tetragonal LaSc₅Rh₄ [P4/mmm] | DFT-r2SCAN | formation energy -0.9 eV per atom
Ti2NiP [P21/m] | r2SCAN+rVV10 (remark: doubtful: it includes the strain energy of another functional's geometry) | formation energy -1.0 eV per atom
tetragonal SrRuP [P4/nmm] | DFT-PBEsol | formation energy -0.9 eV per atom
monoclinic Hf₂ZrS₄Se₂ [C2] | PET-MAD-S 1.6+D3(BJ) (machine-learned potential) | formation energy -1.8 eV per atom
TiNbSi4 [C2/m] | DFT-HSE06 (remark: doubtful: it includes the strain energy of another functional's geometry) | formation energy -0.5 eV per atom
Ti6Si2CF6 [P-31m] | r2SCAN+D3(BJ) | formation energy -2.0 eV per atom
TaV2Mn3 [P4/mmm] | DFT-r2SCAN | formation energy -0.1 eV per atom
cubic Ti₃Ga [Pm-3m] | r2SCAN+SOC | formation energy -0.3 eV per atom